Simulation summary

MACE-MPA-0 (machine-learned potential) run on ScAgGa (space group P-62m), (10-10) surface, 12.8 Å film finished: surface energy = 1.2 J m-2
r2SCAN meta-GGA run on Li2EuGeS4(100) slab (space group I-42m, No. 121), 6.5 Å thick finished: surface energy = 0.5 J m-2
DFT (PBEsol) run on Sc8C5 (space group C2/m, No. 12), Hf atom occupying a Sc lattice site (HfSc) (site 2 of 3), site fraction 1/16 finished: electronic density of states near the Fermi level (within about 0.4 eV) = 0.665 states/eV per atom
DFT (PBEsol) run on LuSn2, slab cut parallel to the (001) plane, ~8 Å thick, outermost Lu replaced by Y finished: work function φ = 3.8 eV
MACE-MPA-0 (machine-learned potential) run on MnFe3Co10 (space group Pm, No. 6) finished: volume per atom = 11 Å3/atom
DFT (PBEsol) run on TaNb7N5 (space group Amm2, No. 38), neutral Nb vacancy (VNb) (site 2 of 4), 26-site supercell, all Δμ = 0 relative to the elemental phases finished: energy of formation = 2.4 eV
PET-OMAD-S (machine-learned potential) run on Sb2SSeI2 (space group Pm, No. 6) (remark: doubtful: it includes the strain energy of another functional's geometry) finished: E_form = -0.4 eV atom⁻¹
r2SCAN+D3(BJ) run on CeO(001) slab (space group Fm-3m, No. 225), 7.4 Å thick finished: theoretical Eg = 0.0 eV